DFT results

## layered hexagonal (held flat) GaN with Be on 16.7% of the cation sites and Sn on 16.7% of the cation sites, stress-free, one quasi-random Ga32Be8Sn8N48 cell
r2SCAN+rVV10 results
volume per cation site: 22.59 Å³
c/a ratio: 1.492

## Ru solute atom at the [1-10]-axis Σ11 symmetric tilt CSL boundary on the (113) plane of fcc Rh, one impurity atom per 0.84 nm²
RPBE results
remark: only its sign in r2SCAN was checked against measurements
Rice-Wang change in the work of separation per solute atom (negative if embrittling) (solute at its most stable site on either fracture surface): -0.01 eV

## h-BN-like GaN with 16.7% Y substitution on the cation sublattice, layers constrained to be planar, fully relaxed Ga40Y8N48 supercell, one special quasi-random structure
LDA results
remark: not checked against measurements
lattice constant a: 3.397 Å
lattice constant c: 4.682 Å

## amorphous indium gallium oxide with an atomic In:Ga ratio of 3:1, O atom (bonded to 3 In and 1 Ga at 1.98 to 2.18 Å), non-defective cell, melt-quench realization 2
HSE06 on r2SCAN geometries results
remark: such values missed their lab check; a learned potential made the glass
quadrupole coupling C_Q of ¹⁷O: 1.47 MHz

## sapphire (aluminium oxide), Ga_Al-C_O complex, charge -2, atom: Ga with 1 C at 1.86 Å and 5 O at 1.90 to 2.26 Å, part of the defect
PBEsol ΔSCF on r2SCAN geometries results
remark: such values missed their lab check, which had only other elements
core-level Ga 2p binding-energy shift (relative to Ga on Al's site at charge 0): -1.60 eV

## cyclo[CH(O)CHCHCHCHCH]* → cyclo[CCH(O)CHCHCHCH]* + H* on Ru(10-11)
harmonic transition-state theory on r2SCAN+rVV10//rev-vdW-DF2 results
remark: the same calculation in rev-vdW-DF2 missed its lab check on barriers
log10 of the forward rate constant in s⁻¹ (200 °C): 6.8
log10 of the forward rate constant in s⁻¹ (300 °C): 7.9
log10 of the forward rate constant in s⁻¹ (400 °C): 8.7
log10 of the backward rate constant in s⁻¹ (300 °C, per site at unit coverages): 7.4

## amorphous indium gallium oxide with an atomic In:Ga ratio of 1:5, In atom (bonded to 5 O and 1 H; to 6 O without the defect; 1.95 Å from the defect) at interstitial H (charge -1; as H on metal; nearest metals Ga at 1.7 Å, In at 2.0 Å, Ga at 3.1 Å, Ga at 3.2 Å and Ga at 3.2 Å)
HSE06 on r2SCAN geometries results
remark: such values missed their lab check, which had only other elements; a learned potential made the glass; usually not the lowest form at this charge; includes a lasting rearrangement of the glass
quadrupole coupling C_Q of ¹¹⁵In: -284 MHz

## beta-trisilicon tetranitride, N_Si, overall spin moment 1 μB when the defect charge is 0, 0 μB when it is -1, metastable arrangement when it is 0
DD-r2SCAN results
remark: such barriers missed their lab check, and real ones can be far lower
Marcus capture barrier (hole capture at charge -1): 0.50 eV